Simulation summary

| Compound | Space group | System | observed | Method | Remark | Electron affinity [eV] |
|---|---|---|---|---|---|---|
| sodium tetrachlorobismuthate | - | 2D sheet | - | GGA-PBEsol | - | 4.7 |
| aluminum monoselenide | C2/m, No. 12 | 2D sheet, 4 layers | - | rev-vdW-DF2 | - | 3.8 |
| SnSSe | C2/m | sheet, 1 layer | - | DFT-LDA | - | 5.4 |
| AlIn2N4Sc (0 1 0) | Cm, No. 8 | 8.5 Å film | - | HSE | - | 3.3 |
| 2H-SSeW | - | 2D sheet, 2 layers | - | GGA-PBE | doubtful | 3.3 |
| MgHgZnTe3 | Imm2 | (100) surface, 6.7 Å film | - | GGA-PBE | - | 3.7 |
| zinc-blende cadmium selenide (1 1 0) | F-43m, No. 216 | 12.9 Å film | CdSe (hexagonal, P63mc): electron affinity = 4.95 eV | RPBE | - | 4.3 |
| beta-gallium telluride | - | 2D sheet, 1 layer | - | PBE+D3 | - | 3.8 |